PBE+D3(BJ) gives GaSbSeTe2 (space group R3m) an average volume per atom of 27.1 A^3/atom.